Computed values

HSE06 gives the (010) surface of Ba2ZnNAs (space group P21/m) (8.3 Å film) a surface energy of 0.7 J/m2. r2SCAN+SOC gives SrMo6Se8 (space group R-3, rhombohedral) a density of states within about 0.4 eV of the Fermi level of 0.378 states/eV per atom. r2SCAN+SOC predicts that a Nb-on-Sc substitution in ScRhAu2 (space group P4/mmm, tetragonal) (1 out of 8) has a density of states within about 0.4 eV of the Fermi level of 0.371 states/eV per atom. HSE06 gives a neutral Mg monovacancy (12-fold site) in MgPd4As2 (space group P1, triclinic) (supercell size: 28 atoms) a density of states within about 0.4 eV of the Fermi level of 0.314 states/eV per atom. HSE06 predicts that Bi substituting for Al in AgAlTe2 (space group I-42d) (1 in 8) has a substitution energy of 1.8 eV. r2SCAN gives a Mo-on-Ta substitution in TaNi (space group P4/nmm, tetragonal) (1 out of 16) a substitution energy of 0.8 eV. PBEsol gives a neutral Sc monovacancy in Sc4Sn3 (space group I-43d, cubic) (in the tin-rich limit, using a cell of 28 atoms) a defect formation energy of 1.4 eV. rVV10 gives a 2D sheet of MgPbBr4 (space group P2/m, monoclinic) (2 layers thick) an electron affinity of 3.9 eV. PBEsol predicts that a neutral Au vacancy in LaAuGa5 (space group P4/mmm) (28-atom cell, from the pure elements) has a defect formation energy of 1.5 eV. HSE06 gives a Cu-on-Zn substitution in beta-NaFeO2-type ZnGeN2 (1 out of 8) (remark: doubtful: it includes the strain energy of another functional's geometry) a substitution energy of 2.2 eV. HSE06 predicts that a Pb-on-Sc substitution in NiAs-type ScTe (space group P63/mmc, hexagonal) (1 out of 24) has a substitution energy of 2.9 eV. r2SCAN gives a neutral V vacancy (site 1 of 2) in V3Mo5N8 (space group P2/m) (32-atom cell, from the pure elements) a defect formation energy of 1.6 eV.